solid Fe(C8H9O2)2 (C8H9O2 has SMILES CCOC([O-])=C1C=CC=C1), P21/c phase, molecular solid, 4 formula units in each primitive cell by rev-vdW-DF2 => ⟨Fe–C⟩ 2.042 Å, shortest non-bonded O...H distance between molecules 2.41 Å, shortest non-bonded C...H distance between molecules 2.74 Å, shortest non-bonded O...C distance between molecules 3.13 Å, shortest non-bonded Fe...C distance between molecules 4.28 Å
solid Fe(C5H4I)(C5H5) (C5H4I has SMILES Ic1cc[cH-]c1), molecular crystal, space group Pc, 4 formula units per primitive cell by rev-vdW-DF2 => ⟨Fe–C⟩ 2.034 Å, shortest non-bonded C...H distance between molecules 2.55 Å, closest intermolecular C···C contact 3.24 Å, closest intermolecular I···I contact 3.86 Å, shortest non-bonded Fe...C distance between molecules 4.23 Å